Computed values

| Crystal | Space group | System | Method | Remark | Result |
|---|---|---|---|---|---|
| HfZrTi2Cr8 | P3m1 | fixed HfZrTi2W8 cell | DFT (PBE) | doubtful | density of states within about 0.4 eV of the Fermi level 1.217 states/eV per atom; spin polarisation near the Fermi level 1.84 %; largest spin moment on one atom 1.752 μB |
| ZrHf3Si8 | Amm2 | - | DFT (r2SCAN) | - | density of states within about 0.4 eV of the Fermi level 0.221 states/eV per atom |